r²SCAN run on Hf3Ti3Mo2WCu3 (#44) finished: density of states N(E) averaged over approximately EF ± 0.4 eV = 0.706 states/eV per atom, highest Gamma-point phonon wavenumber of the calculated cell = 249.4 cm^-1, mixing energy relative to HfTiMoCu and HfTiWCu in the F-43m structure = -1.124 meV atom⁻¹
rMS-RPBEl run on PtSn (#62) finished: density of states N(E) averaged over approximately EF ± 0.4 eV = 0.258 states/eV per atom
HISS run on MgLu3O (Pm-3m) finished: density of states N(E) averaged over approximately EF ± 0.4 eV = 0.489 states/eV per atom, polycrystalline shear modulus in the Voigt-Reuss-Hill approximation = 54.93 GPa, modulus of elasticity (Hill average) = 133.0 GPa, highest Gamma-point phonon wavenumber of the calculated cell = 353.8 cm^-1, VRH Poisson's ratio = 0.211, polycrystalline longitudinal sound velocity = 4.095 km/s
vdW-DF2 run on VAu5 (P2/m), -0.75% biaxial strain in the (001) plane finished: density of states N(E) averaged over approximately EF ± 0.4 eV = 0.656 states/eV per atom, largest local spin magnetic moment μ_spin = 2.318 Bohr magnetons
GGA-PBEsol run on Ag2ZnSe4 (I41/a), on the lattice of Ag2CdSe4 finished: density of states N(E) averaged over approximately EF ± 0.4 eV = 0.379 states/eV per atom
r²SCAN run on YAgGa2Al (#22) finished: density of states N(E) averaged over approximately EF ± 0.4 eV = 0.213 states/eV per atom
rev-vdW-DF2 run on Hf4Nb4ZnIn (#65) finished: density of states N(E) averaged over approximately EF ± 0.4 eV = 0.913 states/eV per atom
r2SCAN+SOC run on Zr2Ta2SiGe (Imma), +1% biaxial strain in the (001) plane finished: density of states N(E) averaged over approximately EF ± 0.4 eV = 0.419 states/eV per atom, strain energy Es = 4.137 meV atom⁻¹, mean in-plane stress σ∥ (positive = tensile) = 3.483 GPa
WC run on In6SbPTe4 (#12) finished: density of states N(E) averaged over approximately EF ± 0.4 eV = 0.307 states/eV per atom
HISS run on V3Mn2Pd (#123) finished: density of states N(E) averaged over approximately EF ± 0.4 eV = 0.440 states/eV per atom
HSE06+D3(BJ) run on Nb8Te3S (#107) finished: density of states N(E) averaged over approximately EF ± 0.4 eV = 0.477 states/eV per atom, mixing energy relative to Nb2Te and Nb2S in the P4/nmm structure = 24.65 meV atom⁻¹
HISS+SOC run on Ta2TiCN2 (#40) finished: density of states N(E) averaged over approximately EF ± 0.4 eV = 0.239 states/eV per atom
r2SCAN+D3(BJ) run on TaSiTe (P4/nmm) finished: density of states N(E) averaged over approximately EF ± 0.4 eV = 0.409 states/eV per atom
AM05 run on Ga3NSbAs (#9) finished: density of states N(E) averaged over approximately EF ± 0.4 eV = 0.094 states/eV per atom
optB88-vdW run on Ti6Nb3NiPd2 (#65) finished: density of states N(E) averaged over approximately EF ± 0.4 eV = 1.071 states/eV per atom
vdW-DF3-opt2 run on GaB2N2P (P3m1), on the lattice of AlB2N2P (remark: doubtful) finished: density of states N(E) averaged over approximately EF ± 0.4 eV = 0.114 states/eV per atom
r2SCAN+SOC run on Hf4ZrS9Te (#156), uniaxial strain ε = +1.5% along [11-20] finished: density of states N(E) averaged over approximately EF ± 0.4 eV = 0.178 states/eV per atom
rev-vdW-DF2 run on AuGeSb (#156) finished: density of states N(E) averaged over approximately EF ± 0.4 eV = 0.459 states/eV per atom
SOGGA11 run on CaTi2O4 (#63) finished: density of states N(E) averaged over approximately EF ± 0.4 eV = 0.455 states/eV per atom
optB88-vdW run on Zr8AgAuIn2 (C2/m), +3% biaxial strain in the (001) plane finished: density of states N(E) averaged over approximately EF ± 0.4 eV = 1.039 states/eV per atom
HSE12 run on IrRhPt10 (#12), +1.5% biaxial strain parallel to (001) finished: density of states N(E) averaged over approximately EF ± 0.4 eV = 0.984 states/eV per atom, strain energy Es = 4.482 meV atom⁻¹, mean in-plane stress σ∥ (positive = tensile) = 2.418 GPa
HSEsol+SOC run on Sc6Sn2SiTe3 (#12), P = 1 GPa finished: density of states N(E) averaged over approximately EF ± 0.4 eV = 0.176 states/eV per atom
r²SCAN run on TaCu2Al (#65) finished: density of states N(E) averaged over approximately EF ± 0.4 eV = 0.465 states/eV per atom
HSE12 run on NiPt2Te6 (#148) finished: density of states N(E) averaged over approximately EF ± 0.4 eV = 0.284 states/eV per atom
rSCAN run on Ta4GaGe (I422) finished: density of states N(E) averaged over approximately EF ± 0.4 eV = 0.535 states/eV per atom
r²SCAN run on BaSrGa2Al2 (#99) finished: density of states N(E) averaged over approximately EF ± 0.4 eV = 0.284 states/eV per atom
vdW-DF3-opt2 run on AlIn2P3 (#182) finished: density of states N(E) averaged over approximately EF ± 0.4 eV = 0.355 states/eV per atom
SCAN+rVV10 run on Sc3OsRuAu (#139) finished: density of states N(E) averaged over approximately EF ± 0.4 eV = 0.395 states/eV per atom, mixing energy relative to Sc3Ru2Au and Sc3Os2Au in the P4/mmm structure = -4.033 meV atom⁻¹
r²SCAN run on FePb2 (#69) (remark: doubtful: the cell isn't fully relaxed) finished: density of states N(E) averaged over approximately EF ± 0.4 eV = 0.614 states/eV per atom, largest local spin magnetic moment μ_spin = 2.987 Bohr magnetons
rMS-RPBEl run on dititanium carbide (Ti2C) (#60) finished: density of states N(E) averaged over approximately EF ± 0.4 eV = 0.742 states/eV per atom
r²SCAN run on TaMo2Pt (#40) finished: density of states N(E) averaged over approximately EF ± 0.4 eV = 0.969 states/eV per atom, polycrystalline shear modulus in the Voigt-Reuss-Hill approximation = 103.6 GPa, modulus of elasticity (Hill average) = 274.7 GPa, highest Gamma-point phonon wavenumber of the calculated cell = 276.3 cm^-1, VRH Poisson's ratio = 0.326, polycrystalline longitudinal sound velocity = 5.232 km/s
r²SCAN run on Hf2SiAsTe2 (P-4m2) finished: density of states N(E) averaged over approximately EF ± 0.4 eV = 0.223 states/eV per atom